Computed values

Formula & Space group & Theory & Result \\
\hline
CsZnPO$_4$ (cesium zinc phosphate) & Pna2$_1$, #33 & HSE06 hybrid DFT & ε$_∞$ 2.49; lowest optical phonon frequency at Γ -17 cm^-1; highest Γ-point phonon frequency including LO–TO splitting 1180 cm^-1 \\
ZrGa$_2$Al & I4/mmm, #139 & r2SCAN meta-GGA & ΔE$_f$ -0.56 eV atom⁻¹ \\